At the HSE06 level, the (010) facet of monoclinic CaLaCuTe3 (No. 11) (4.3 Å film) shows a surface energy of 0.39 J/m².
At the HSE06 level, the (010) facet of orthorhombic ordered CdS0.6Se0.4 (No. 44) (10.5 Å film) shows a surface energy of 0.33 J/m².
At the r2SCAN+D3(BJ)-ATM level, the (100) surface of ZrIr2In (I4/mmm) (6.4 Å film) shows a surface energy of 2.29 J/m².
At the PBEsol level, the (110) facet of tetragonal In3Te (No. 123) (5.6 Å film) shows a surface energy of 0.34 J/m².
According to SevenNet-0 (machine-learned potential), the (110) facet of tetragonal Ti4RuFe3 (No. 123) (4.2 Å film) has a surface energy of 1.67 J/m².
According to PBEsol, the (11-20) facet of trigonal RbCrVCl6 (No. 149) (6.2 Å film) has a surface energy of 0.26 J/m².
According to LDA, the (11-20) facet of rhombohedral Ag4Al3 (No. 166) (5.8 Å film) has a surface energy of 1.36 J/m².
According to MACE-MPA-0 (machine-learned potential), the (100) facet of tetragonal ZrMn2P2 (No. 139) (3.8 Å film) has a surface energy of 1.88 J/m².
According to TM, the (010) facet of orthorhombic HfNiP (No. 62) (5.5 Å film) (remark: doubtful: it includes the strain energy of another functional's geometry) has a surface energy of 2.53 J/m².
In the lab, GaP (F-43m) shows a surface energy of 2.6 J/m² (single crystal, (100) face, indentation bend fracture). At the r2SCAN level, the (001) facet of rock-salt gallium monophosphide (10.2 Å film) shows a surface energy of 0.41 J/m².
At the optB88-vdW level, the (101) facet of tetragonal Y2SiS (No. 141) (10.1 Å film) (remark: doubtful: it includes the strain energy of another functional's geometry) shows a surface energy of 1.45 J/m².
According to r2SCAN+D3(BJ), the (001) facet of orthorhombic Ti5VRh6 (No. 71) (18.1 Å film) has a surface energy of 2.82 J/m².